Simulation summary

Q: What does SevenNet-l3i5 (machine-learned potential) give for InNiSb in #216 (remark: without LO-TO splitting)?
A: The ω$_{max}$(Γ) is 135 cm⁻¹.

Q: What does r²SCAN give for a neutral mercury vacancy defect (next to 1 Se and 3 Te) in Hg$_{2}$Zn$_{2}$SeTe$_{3}$ in #156 (32 atoms/cell)?
A: The mean outward NN displacement Δr around the defect is -0.294 Å and the maximum host-atom displacement is 0.305 Å.

Task: estimate the GGA-PBEsol result for substitutional indium on the mercury site in Hg$_{3}$AsS$_{4}$Br in #186 (site fraction 1/12) (remark: doubtful).
Answer: cell spin magnetic moment 0.102 μ_B and largest local magnetic moment (spin contribution) 0.022 μ_B

Q: What does r2SCAN+rVV10 give for substitutional iodine on the tellurium site in HfTeH$_{2}$ in #160 (site fraction 1/16) (remark: doubtful)?
A: The energy of substitution is 0.7 eV.

Q: What does r²SCAN give for a neutral aluminum self-interstitial in Ba$_{4}$ZnAl in #123 (24 atoms/cell)?
A: The maximum host-atom displacement is 2.600 Å.

Q: What does r²SCAN give for substitutional indium on the zinc site in HfPd$_{9}$Zn$_{2}$ in #123 (site fraction 1/4)?
A: The unit-cell edge length a is 3.940 Å, the c-axis length is 11.78 Å, the mean dopant-site bond length (CN = 12) is 2.807 Å and the volume change per atom is 1.665 %.

Task: estimate the HISS+SOC result for the (110) surface of BaScTe3 in C2/m (11.0 Å film).
Answer: ionisation energy 4.6 eV

Q: What does SevenNet-l3i5 (machine-learned potential) give for substitutional aluminum on the germanium site (9-fold site) in Sc$_{3}$Pd$_{2}$Ge$_{4}$ in #12 (site fraction 1/12)?
A: The energy of substitution is 0.3 eV.

Task: estimate the HSE result for the (11-20) surface of Ni3Au2CuSn6 in P-31m (3.5 Å film) (remark: doubtful).
Answer: electron work function 4.6 eV

Q: What does HSE give for Fe7Co in P-6m2?
A: The average DOS within approximately ±0.2 eV of the Fermi level is 0.777 states/eV per atom.

Q: What does GGA-PBEsol give for KAuBr$_{3}$ in #12 (remark: doubtful)?
A: The hole effective mass (harmonic mean over directions) is 0.378 m0.

Task: estimate the DFT-LDA result for CrAlSe$_{3}$ in #11.
Answer: largest local magnetic moment (spin contribution) 2.773 μ_B and hole effective mass (harmonic mean over directions) 1.849 m0

Q: What does DFT-LDA give for the Ti$_{2}$GeO$_{6}$(110) surface in #15 (slab thickness = 7.7 Å)?
A: The electron affinity (EA) is 4.8 eV.

Task: estimate the r2SCAN+rVV10 result for a neutral yttrium vacancy defect in NaYCoWO$_{6}$ in #4 (40 atoms/cell).
Answer: cell spin magnetic moment 15 μ_B and largest local magnetic moment (spin contribution) 2.979 μ_B

Task: estimate the HSE12+SOC result for the CsHgBiF$_{6}$(11$\bar{2}$0) surface in #149 (slab thickness = 6.2 Å).
Answer: calculated minimum direct band gap 6.086 eV

Task: estimate the DFT-LDA result for the HgZn$_{3}$SSe$_{3}$(010) surface in #8 (slab thickness = 4.0 Å).
Answer: electron affinity (EA) 3.8 eV

Q: What does PET-OMat-S (machine-learned potential) give for CdHgZn$_{2}$Te$_{4}$ in #8?
A: The average volume per atom is 33 A^3/atom.

Q: What does DFT-LDA give for a neutral indium vacancy defect in InAlPSb in #156 (36-atom host supercell, chemical potentials taken from the elemental phases) (remark: doubtful: it includes the strain energy of another functional's geometry)?
A: The formation energy is 1.0 eV.

Task: estimate the r2SCAN-L result for the RuNi$_{4}$Ga$_{5}$(110) surface in #123 (slab thickness = 6.2 Å).
Answer: average DOS within approximately ±0.2 eV of the Fermi level 0.579 states/eV per atom

Q: What does MACE-MPA-0 (machine-learned potential) give for Sn$_{3}$Si$_{3}$N$_{8}$ in #9?
A: The Voigt–Reuss–Hill shear modulus is 58.73 GPa, the Young's modulus (Voigt–Reuss–Hill average) is 154.4 GPa, the maximum phonon frequency at Γ (simulation cell) is 867.2 cm⁻¹, the Poisson's ratio ν$_{H}$ in the Hill approximation is 0.314, the empirically predicted hardness H$_{V}$ is 8.869 GPa and the aggregate compressional wave velocity V$_{P}$ is 6.730 km/s.

Q: What does PET-OMat-S (machine-learned potential) give for BaAgSF in #129?
A: The average volume per atom is 22 A^3/atom.

Task: estimate the GGA-PBEsol result for K$_{2}$Li$_{2}$TiSe$_{4}$ in #21.
Answer: average volume per atom 26 A^3/atom

Q: What does DFT-LDA give for Ti8C5 in R-3m?
A: The average DOS within approximately ±0.4 eV of the Fermi level is 0.531 states/eV per atom.

Q: What does PET-OMAD-S (machine-learned potential) give for the (001) surface of Hf2CuSi4 in Cmcm (7.3 Å film)?
A: The surface formation energy is 1.9 J/m2.